First-principles data

Q: What does DFT (PBE) give for In$_2$CN in R-3m, no. 166 (keeping the Sc$_2$CN lattice)?
A: The elastic constant C13 is 161.1 GPa, the elastic constant C33 is 363.9 GPa, the elastic constant C44 is 105.3 GPa, the Poisson's ratio (Hill average) is 0.308, the longitudinal speed of sound in a polycrystal is 6.463 km/s and the transverse speed of sound in a polycrystal is 3.403 km/s.

Q: What does DFT-LDA give for MoZrN$_2$ in P-3m1, no. 164?
A: The elastic constant C13 is 197.8 GPa, the elastic constant C33 is 742.0 GPa and the elastic constant C44 is 244.9 GPa.

Task: estimate the DFT-LDA result for scandium aluminate (ScAlO$_3$) in R3c, no. 161.
Answer: elastic constant C13 100.3 GPa, elastic constant C33 254.2 GPa, elastic constant C44 111.4 GPa, Poisson's ratio (Hill average) 0.264, longitudinal speed of sound in a polycrystal 8.992 km/s and transverse speed of sound in a polycrystal 5.090 km/s
As measured, ScAlO3 (Pnma) has a longitudinal speed of sound of 9.25 km/s (polycrystal, bulk density 4.15 g/cm3). As measured, ScAlO3 (perovskite, Pnma) has a transverse speed of sound of 5.72 km/s (isotropic aggregate).

Q: What does DFT (PBE) give for AlGa$_5$As$_6$ in R3, no. 146?
A: The elastic constant C13 is 24.79 GPa, the elastic constant C33 is 139.1 GPa, the elastic constant C44 is 32.83 GPa, the Poisson's ratio (Hill average) is 0.235, the Vickers hardness (empirical estimate) is 6.024 GPa and the longitudinal speed of sound in a polycrystal is 4.883 km/s.

Task: estimate the PBE+D3(BJ) result for PbGe3 in P3m1.
Answer: elastic constant C13 19.55 GPa, elastic constant C33 94.52 GPa, elastic constant C44 22.97 GPa, Poisson's ratio (Hill average) 0.239, longitudinal speed of sound in a polycrystal 3.437 km/s and transverse speed of sound in a polycrystal 2.012 km/s

Task: estimate the DFT (PBE) result for HfNbC2 in P4/mmm (on the lattice of TaNbC2).
Answer: elastic constant C13 131.9 GPa, elastic constant C33 765.1 GPa, elastic constant C44 190.0 GPa, Drude plasma energy (mean over directions) 6.246 eV, Drude plasma energy (in the basal plane) 6.035 eV and Drude plasma energy (along c) 6.647 eV

Task: estimate the DFT (r2SCAN) result for GeSi$_{11}$ in R3, no. 146.
Answer: elastic constant C13 34.35 GPa, elastic constant C33 223.0 GPa and elastic constant C44 53.15 GPa

Q: What does DFT (PBE) give for Al$_3$Ga$_2$InP$_6$ in P31m, no. 157?
A: The elastic constant C13 is 35.50 GPa, the elastic constant C33 is 161.2 GPa, the elastic constant C44 is 36.35 GPa, the Poisson's ratio (Hill average) is 0.258, the Vickers hardness (empirical estimate) is 6.670 GPa and the longitudinal speed of sound in a polycrystal is 6.380 km/s.

Task: estimate the DFT (PBE) result for B$_2$NP in P3m1, no. 156.
Answer: elastic constant C13 48.69 GPa, elastic constant C33 629.5 GPa and elastic constant C44 163.0 GPa

Task: estimate the DFT (PBE) result for ZnCd$_2$ in I4/mmm, no. 139.
Answer: elastic constant C13 45.84 GPa, elastic constant C33 90.40 GPa, elastic constant C44 1.36 GPa and Poisson's ratio (Hill average) 0.448

Q: What does DFT (PBE) give for BaAl2HfO6 in P4/mmm?
A: The elastic constant C13 is 104.7 GPa, the elastic constant C33 is 317.3 GPa, the elastic constant C44 is 135.3 GPa, the Poisson's ratio (Hill average) is 0.238, the longitudinal speed of sound in a polycrystal is 6.883 km/s and the transverse speed of sound in a polycrystal is 4.038 km/s.

Q: What does DFT (PBE) give for ordered Sc$_{0.5}$In$_{0.5}$N in R-3m, no. 166?
A: The elastic constant C13 is 87.35 GPa, the elastic constant C33 is 337.7 GPa and the elastic constant C44 is 77.16 GPa.